Simulation summary

monoclinic ZrO2 in P21/c, Al on Zr's site next to Sc on Zr's site, charge -1, spin 1/2, about C1 symmetry, nucleus: Zr with 7 O at 2.05 to 2.30 Å, 4.76 Å from the atom with the most spin by DD-PBE0 on HSE06 geometries (remark: this charge is never the stable one) -> quadrupolar coupling constant of ⁹¹Zr -28.3 MHz, Voronoi spin population of the atom 0.001 electrons